Computed values

Calculations on the gas-phase abstraction Rh(C2H4)2(acac) + Br → Rh(CH3C(O)CHC(CH2)O)(C2H4)2 + HBr (acac: acetylacetonate) with ωB97M-V//ωB97X-D3(BJ) (remark: this method missed its lab check on activation energies) yield an enthalpic barrier at 298 K from infinitely separated reactants along the doublet reaction path of 39.7 kJ mol⁻¹.

Calculations on the protolytic ligand substitution of MoF₅(g) with (CH₃)₃CNH₂(g) that produces Mo((CH₃)₃CNH)F₄(g) and releases HF(g) with ωB97M-V//ωB97X-D3(BJ) (remark: this method missed its lab check on activation energies) yield an enthalpic barrier at 298 K from infinitely separated reactants along the doublet reaction path of -16.0 kJ mol⁻¹.

Calculations on the gas-phase reaction InCp + CH₃SH = In(CH₃S) + CpH with r2SCAN-D4//ωB97X-D3(BJ) (remark: the same calculation in ωB97M-V missed its lab check on activation energies; the saddle lies below the separated products) yield a Δ‡H at 298 K (singlet PES, referenced to separated reactants) of 36.5 kJ mol⁻¹.

With PBE0-D3(BJ)//ωB97X-D3(BJ), we obtain for the homogeneous gas reaction in which CoH(PF₃)₃ oxidatively adds Si₂H₆ to afford CoH(SiH₃)₂(PF₃)₃ (remark: the same calculation in ωB97M-V missed its lab check on activation energies) a Δ‡H at 298 K (singlet PES, referenced to separated reactants) of -31.7 kJ mol⁻¹.

With PW6B95-D3(BJ)//ωB97X-D3(BJ), we obtain for the gas-phase oxidative addition IrCp + H2O → IrHCp(OH) (remark: the same calculation in ωB97M-V missed its lab check on activation energies; strong spin-orbit coupling is left out) a Δ‡H at 298 K (singlet PES, referenced to separated reactants) of -58.7 kJ mol⁻¹.

With r2SCAN-D4//ωB97X-D3(BJ), we obtain for the protolytic ligand substitution of TaI₅(g) with (CH₃)₃CNH₂(g) that produces Ta((CH₃)₃CNH)I4(g) and releases HI(g) (remark: the same calculation in ωB97M-V missed its lab check on activation energies) a Δ‡H at 298 K (singlet PES, referenced to separated reactants) of 37.3 kJ mol⁻¹.

Calculations on the gas-phase ligand exchange Cu(iPr-amd) + SiH(CH3)3 → CuH + Si(CH3)3(N(C(CH3)(NCH(CH3)2))(CH(CH3)2)) (iPr-amd: N,N'-diisopropylacetamidinate) with PBE0-D3(BJ)//ωB97X-D3(BJ) (remark: not checked against measurements; the saddle lies below the separated products) yield a Δ‡H at 298 K (singlet PES, referenced to separated reactants) of -0.3 kJ mol⁻¹.

Calculations on the gas-phase reaction HfCp2Cl2 + cyclo[OSiH2OSiH2] → Hf(OSiH2OSiH2(cyclo[CHCHCHCHCH]))CpCl2 (second reactant: a molecular model of a siloxane ring of two Si; surface modeled: silica) with r2SCAN-D4//ωB97X-D3(BJ) (remark: not checked against measurements) yield a Δ‡H at 298 K (singlet PES, referenced to separated reactants) of 47.7 kJ mol⁻¹.

With r2SCAN-D4//ωB97X-D3(BJ), we obtain for the gas-phase protolysis MoHCp(CO)3 + HCl → MoCpCl(CO)3 + H2 (remark: the same calculation in ωB97M-V missed its lab check on activation energies) a Δ‡H at 298 K (singlet PES, referenced to separated reactants) of 134.2 kJ mol⁻¹.

With r2SCAN-D4//ωB97X-D3(BJ), we obtain for the gas-phase proton-transfer reaction NbCl₃I₂ + HI → NbCl₂I₃ + HCl (remark: the same calculation in ωB97M-V missed its lab check on activation energies) a Δ‡H at 298 K (singlet PES, referenced to separated reactants) of 16.8 kJ mol⁻¹.

With r2SCAN-D4//ωB97X-D3(BJ), we obtain for the gas-phase reaction Hf(N(CH3)2)3Cp + Si(NH2)4 → Hf(N(CH3)2)3(NH2) + Si(NH2)3(cyclo[CHCHCHCHCH]) (second reactant: a molecular model of an amino group; surface modeled: silicon nitride) (remark: not checked against measurements; the saddle lies below the separated products; another of the model's groups binds in the highest saddle, which may lie too low) a Δ‡H at 298 K (singlet PES, referenced to separated reactants) of 72.6 kJ mol⁻¹.

With ωB97M-V//ωB97X-D3(BJ), we obtain for the gas-phase protolysis Al(C2H5)2(OH) + H2O → Al(C2H5)(OH)2 + C2H6 (remark: this method missed its lab check on activation energies) a Δ‡H at 298 K (singlet PES, referenced to separated reactants) of -12.1 kJ mol⁻¹.

With PBE0-D3(BJ)//ωB97X-D3(BJ), we obtain for the gas-phase abstraction pathway from BBr₃ + GeH₃ to BBr₂ + GeH₃Br (remark: the same calculation in ωB97M-V missed its lab check on activation energies; the saddle lies below the separated products) an enthalpic barrier at 298 K from infinitely separated reactants along the doublet reaction path of 48.3 kJ mol⁻¹.

With ωB97M-V//ωB97X-D3(BJ), we obtain for the gas-phase protolysis TaBr2F3 + HF → TaBrF4 + HBr (remark: this method missed its lab check on activation energies) a Δ‡H at 298 K (singlet PES, referenced to separated reactants) of -15.9 kJ mol⁻¹.

With PBE0-D3(BJ)//ωB97X-D3(BJ), we obtain for the gas-phase proton-transfer reaction InCl₃ + PH₃ → In(PH₂)Cl₂ + HCl (remark: the same calculation in ωB97M-V missed its lab check on activation energies) a Δ‡H at 298 K (singlet PES, referenced to separated reactants) of 35.2 kJ mol⁻¹.

With ωB97M-V//ωB97X-D3(BJ), we obtain for the gas-phase ligand-exchange reaction MoO₂Br₂ + SiCl(CH₃)₃ → MoO₂BrCl + SiBr(CH₃)₃ (remark: not checked against measurements) a Δ‡H at 298 K (singlet PES, referenced to separated reactants) of 101.5 kJ mol⁻¹.

With PW6B95-D3(BJ)//ωB97X-D3(BJ), we obtain for the gas-phase proton-transfer reaction GeH₄ + CH₃SH → GeH₃SCH₃ + H₂ (remark: the same calculation in ωB97M-V missed its lab check on activation energies) a Δ‡H at 298 K (singlet PES, referenced to separated reactants) of 205.2 kJ mol⁻¹.

Calculations on the gas-phase protolysis RhCl3 + CH3C(O)OH → Rh(CH3C(O)O)Cl2 + HCl with CCSD(T)//ωB97X-D3(BJ) (remark: the same calculation in ωB97M-V missed its lab check on activation energies; a ground state's spin is unsure; its basis overbinds saddles with such heavy atoms, so the barrier is probably too low) yield a Δ‡H at 298 K (singlet PES, referenced to separated reactants) of -32.7 kJ mol⁻¹.

With PBE0-D3(BJ)//ωB97X-D3(BJ), we obtain for the gas-phase silylation NbH3Cp2 + SiH4 → NbH2(SiH3)Cp2 + H2 (remark: not checked against measurements; a lower saddle may exist) a Δ‡H at 298 K (singlet PES, referenced to separated reactants) of 188.0 kJ mol⁻¹.

With CCSD(T)//ωB97X-D3(BJ), we obtain for the formation of In(CH₂)(CH₃)₂ and HF from In(CH₃)₃ and a free F atom via gas-phase abstraction (remark: the same calculation in ωB97M-V missed its lab check on activation energies; the saddle lies below the separated products; its basis overbinds saddles with such heavy atoms, so the barrier is probably too low) an enthalpic barrier at 298 K from infinitely separated reactants along the doublet reaction path of -163.0 kJ mol⁻¹.

Calculations on the insertion reaction SiHCl₃ + GeH₂ → GeH₂ClSiHCl₂ in the gas phase with ωB97M-V//ωB97X-D3(BJ) (remark: this method missed its lab check on activation energies) yield a Δ‡H at 298 K (singlet PES, referenced to separated reactants) of 10.2 kJ mol⁻¹.

Calculations on the gas-phase proton-transfer reaction Nb(CH₃)₃Cl₂ + N₂H₄ → Nb(NH₂NH)(CH₃)₂Cl₂ + CH₄ with PBE0-D3(BJ)//ωB97X-D3(BJ) (remark: the same calculation in ωB97M-V missed its lab check on activation energies) yield a Δ‡H at 298 K (singlet PES, referenced to separated reactants) of 2.2 kJ mol⁻¹.

With PW6B95-D3(BJ)//ωB97X-D3(BJ), we obtain for the gas-phase protolysis MoI4 + (CH3)3CNH2 → Mo((CH3)3CNH)I3 + HI (remark: the same calculation in ωB97M-V missed its lab check on activation energies) an enthalpy of activation at 298 K (triplet pathway, from separated reactants) of 45.9 kJ mol⁻¹.

Calculations on the gas-phase ligand exchange Sn(N(CH3)2)4 + BH3 → SnH(N(CH3)2)3 + BH2N(CH3)2 with PW6B95-D3(BJ)//ωB97X-D3(BJ) (remark: not checked against measurements) yield a Δ‡H at 298 K (singlet PES, referenced to separated reactants) of -118.3 kJ mol⁻¹.

With r2SCAN-D4//ωB97X-D3(BJ), we obtain for the gas-phase abstraction MoH2(EtCp)2 + OH → MoH2(cyclo[C(CH2CH2)CHCHCHCH])(EtCp) + H2O (remark: the same calculation in ωB97M-V missed its lab check on activation energies) an enthalpic barrier at 298 K from infinitely separated reactants along the doublet reaction path of -26.0 kJ mol⁻¹.

With ωB97M-V//ωB97X-D3(BJ), we obtain for the insertion reaction SiBr₄ + SiHCl → SiHBrClSiBr₃ in the gas phase (remark: this method missed its lab check on activation energies) a Δ‡H at 298 K (singlet PES, referenced to separated reactants) of 9.0 kJ mol⁻¹.

With PW6B95-D3(BJ)//ωB97X-D3(BJ), we obtain for the gas-phase abstraction pathway from ReF₆ + CH₃ to ReF₅ + CH₃F (remark: the same calculation in ωB97M-V missed its lab check on activation energies; strong spin-orbit coupling is left out) an enthalpy of activation at 298 K (triplet pathway, from separated reactants) of -16.0 kJ mol⁻¹.

With CCSD(T)//ωB97X-D3(BJ) (ωB97X-V for some structures), we obtain for the gas-phase proton-transfer reaction ReCl₅ + HI → ReCl₄I + HCl (remark: the same calculation in ωB97M-V missed its lab check on activation energies; strong spin-orbit coupling is left out; its basis overbinds saddles with such heavy atoms, so the barrier is probably too low) an enthalpy of activation at 298 K (triplet pathway, from separated reactants) of 11.8 kJ mol⁻¹.

Calculations on the protolytic ligand substitution of RuCl₄(g) with CH₃CH(CH₃)OH(g) that produces Ru(CH₃CH(CH₃)O)Cl₃(g) and releases HCl(g) with CCSD(T)//ωB97X-D3(BJ) (remark: the same calculation in ωB97M-V missed its lab check on activation energies; the saddle lies below the separated products; a ground state's spin is unsure; its basis overbinds saddles with such heavy atoms, so the barrier is probably too low) yield a Δ‡H at 298 K (singlet PES, referenced to separated reactants) of -6.0 kJ mol⁻¹.

With ωB97M-V//ωB97X-D3(BJ), we obtain for the gas-phase ligand exchange MoH2(EtCp)2 + SiH2Cl2 → MoH(EtCp)2Cl + SiH3Cl (remark: not checked against measurements) a Δ‡H at 298 K (singlet PES, referenced to separated reactants) of 115.8 kJ mol⁻¹.

Calculations on the gas-phase proton-transfer reaction SiCl(CH₃)₃ + CH₃SH → Si(CH₃)₃(SCH₃) + HCl with CCSD(T)//ωB97X-D3(BJ) (remark: the same calculation in ωB97M-V missed its lab check on activation energies) yield a Δ‡H at 298 K (singlet PES, referenced to separated reactants) of 142.9 kJ mol⁻¹.

Calculations on the ligand-exchange reaction SiH₂(CH₃)(N(CH₃)₂) + Al(CH₃)₃ → SiH(CH₃)₂(N(CH₃)₂) + AlH(CH₃)₂ in the gas phase with r2SCAN-D4//ωB97X-D3(BJ) (remark: not checked against measurements) yield a Δ‡H at 298 K (singlet PES, referenced to separated reactants) of 37.4 kJ mol⁻¹.